DFT results

r2SCAN+U gives Mo₃O₈ (#13) a density of 3.48 g/cm³ and an energy above competing phases of 47 meV/atom. DFT (r2SCAN) predicts that Fe₂Ru₃RhSn₂ (#38) has a density of 10.29 g/cm³, an energy above competing phases of 243 meV/atom, a cohesive energy of 4.98 eV/atom and a states at Fermi level of 0.57 per eV per atom. DFT (r2SCAN) gives MnP-type PtGe (Pnma) a density of 13.54 g/cm³, an energy above competing phases of -32 meV/atom, a cohesive energy of 5.25 eV/atom and a states at Fermi level of 0.24 per eV per atom. DFT (r2SCAN) predicts that Na₃Li₂Fe₃Zr₄O₁₅ (#189) has a density of 4.41 g/cm³, an energy above competing phases of 58 meV/atom and a cohesive energy of 5.82 eV/atom. r2SCAN+U gives Ag₂Fe₂ZrO₅ (#2) a density of 6.76 g/cm³, an energy above competing phases of 96 meV/atom and a states at Fermi level of 0.05 per eV per atom. r2SCAN+rVV10 gives La₂PNSe₄ (#14) a density of 5.16 g/cm³, an energy above competing phases of 161 meV/atom and a cohesive energy of 4.92 eV/atom. DFT (r2SCAN) gives FeGa4Al (I4/mcm) a density of 6.34 g/cm³, an energy above competing phases of 49 meV/atom, a cohesive energy of 3.32 eV/atom and a states at Fermi level of 0.33 per eV per atom. r2SCAN+rVV10 predicts that Pd₅Te₄ (#164) has a density of 9.21 g/cm³, an energy above competing phases of 114 meV/atom, a cohesive energy of 3.85 eV/atom and a states at Fermi level of 0.52 per eV per atom.